Computed values

formula  system  method  remark  result
CH$_3$ on O-precovered Ru(0001) (13.8 O/nm²)  surface cell area 1.02 nm²  RPBE//rev-vdW-DF2  the same calculation in rev-vdW-DF2 missed its lab check on clean surfaces  adsorption energy ΔE$_{ads}$ (exothermic negative) -0.29 eV; adsorption energy difference from the bare surface (positive if weaker) 1.49 eV
polar orthorhombic HfO$_2$ (space group 29) with cation-site Ba at 3.12% and compensating O vacancies on 1.56% of the O sublattice  (111) thin film under 0% biaxial strain, one quasirandom Hf$_{31}$BaO$_{63}$ supercell  r²SCAN+rVV10  -  average effective coordination number of Ba 6.9; average bond length of Ba 2.589 Å; average effective coordination number of Hf 6.7; average bond length of Hf 2.128 Å; average effective coordination number of O 3.3; average bond length of O 2.128 Å
the gas-phase dissociative electron attachment e⁻ + OsI4 → OsI3 + I⁻  -  ωB97M-V//ωB97X-D3(BJ)  not checked against measurements  0 K thermochemical limit for the reaction -1.03 eV
4H-SiC  interstitial hydrogen atom neighboring an aluminum dopant on a silicon site, 4H polytype, charge -1, spin 1/2, on the quasi-cubic site of Si, about Cs symmetry, nucleus: C with 4 Si at 1.88 to 1.91 Å, 2.3 Å from the atom with the most spin  hybrid DFT (HSE06)  this charge is never the stable one  smallest-magnitude principal component of the carbon-13 HFC tensor 13.6 MHz; middle principal component of the carbon-13 HFC tensor (ordered by magnitude) 13.8 MHz; ¹³C hyperfine principal value A$_{zz}$ (largest in magnitude) 25.2 MHz; core contribution to A$_{iso}$(¹³C) -3.06 MHz
gaseous Re(O)H⁺  doublet, cation of: hydridooxorhenium  r²SCAN-D4//ωB97X-D3(BJ)  a ground state's spin is unsure  electronic energy of the quartet relative to the doublet -0.06 eV
cleavage of the Ge–O bond by H$_2$O$_2$ (O–O bond retained) in water for the Ge(OH)$_2$F-OGe(OH)$_3$ cluster model of GeO$_2$  with 3 extra explicit water molecules and 1 M etchant, via an associative route  ωB97M-V/SMD//B3LYP-D4  this method missed its lab check  relative electronic energy of the pre-reactive complex (separated reactants set to zero) -65.7 kJ/mol; electronic energy of TS1 (Ge–O bond formation and H transfer) relative to the separated reactants -44.5 kJ/mol; electronic energy of adduct IM1 with respect to the separated reactants -55.6 kJ/mol; electronic energy of TS2 (H transfer) relative to the separated reactants -36.5 kJ/mol; electronic energy of the second reaction intermediate (adduct) measured from the reactants at infinite separation -42.9 kJ/mol; ΔE$_{el}$ of the Ge–O bond-breaking transition state TS3 vs. separated reactants -36.9 kJ/mol
gas-phase dissociation Ru(CO)3(NMe3)⁻ → Ru(CO)2(NMe3)⁻ + CO  -  ωB97M-V//ωB97X-D3(BJ)  not checked against measurements  0 K dissociation energy 1.70 eV
Si-I  interstitial yttrium atom, charge +1, spin 1, about C3v symmetry, nucleus: Si with 4 Si at 2.31 to 2.35 Å, 4.87 Å from the atom with the most spin, mean of 3 alike  DD-PBE0 on HSE06 geometries  the ground state is unsure  N↑ − N↓ in the atom's Voronoi cell 0.008 electrons
β-ZrF$_4$(100) plus one ZrF$_4$ formula unit  ligand transfer F* + Hacac → acac* + HF, which hands acac to the added Zr atom (originally bonded to 6 F), 1.54 nm² surface cell  r²SCAN+rVV10  this method missed its lab check on barriers; a higher saddle may lie on the way; a lower path may exist; a surface atom is also pulled from its site; the barrier may be largely the molecule's release from another site; the saddle may be that of another motion  intrinsic activation energy (relative to the adsorbed reactant) 0.65 eV; transition state energy with respect to the separated reactants -1.03 eV; reverse barrier from the adsorbed products 0.32 eV; E$_a$,overall (largest rise from any state to a later one, incl. desorption) 1.11 eV
Mo(110) with adsorbed SiH$_3$Br  -  r²SCAN+rVV10//rev-vdW-DF2  the same calculation in rev-vdW-DF2 missed its lab check on binding energies; some starts fell apart, so it may be short-lived  harmonic ΔG$_{ads}$ at 200 °C, 10 Pa -1.70 eV; harmonic ΔG$_{ads}$ at 300 °C, 10 Pa -1.44 eV; harmonic ΔG$_{ads}$ at 400 °C, 10 Pa -1.19 eV
tetragonal (P42/nmc) ZrO$_2$:Ba with Ba at a cation-site fraction of 3.12% and compensating V_O at an O-site fraction of 1.56%  epitaxially strained to the (111) plane of the polar phase at +1% biaxial strain, in its own lowest-energy orientation, single Zr$_{31}$BaO$_{63}$ SQS  r²SCAN+rVV10  the tetragonal cell is distorted, and is tetragonal only on average  cell volume normalized per cation site 34.28 Å³; in-plane film stress, averaged over the two in-plane directions (tensile > 0) 1.5 GPa
bare anatase TiO2(101)  ordered monolayer of the carboxylic acid C12H24O2 (R-COOH → RCOO* + H*, R = undecyl, H* on a surface anion), 5.17 molecules per nm², 2 per cell  optB88-vdW on rev-vdW-DF2 geometries  this kind of calculation missed its lab check; such changes were mostly too negative  work function shift relative to the uncoated surface, from the vacuum potential step in the absence of band bending -0.86 eV